Formula; Method; Energy over the unstrained binaries [meV per cation]
S in Al36Ga10In2N48; HSE (32% exact exchange); 31
Al48N48:S at a strain of −2%; HSE (32% exact exchange); 41
C in Al37Ga8In3N48 at −1% strain; HSE (32% exact exchange); 55
Al26Ga22N48:Sn; HSE (32% exact exchange); 11
Al41Ga6B1N48:Ge at a strain of −2%; HSE (32% exact exchange); 83
Al24Ga24N48:S; HSE (32% exact exchange); 11
Al38Ga10N48:Ge; HSE (32% exact exchange); 7
Al32Ga16N48:Ge at a strain of −1%; HSE (32% exact exchange); 25
Al36Ga12N48:Se; HSE (32% exact exchange); 8
Al20Ga26B2N48:Sn at a strain of +2%; HSE (32% exact exchange); 85
Sn in Al15Ga33N48 at +2% strain; HSE (32% exact exchange); 12
Al36Ga10B2N48:S at a strain of +1%; HSE (32% exact exchange); 75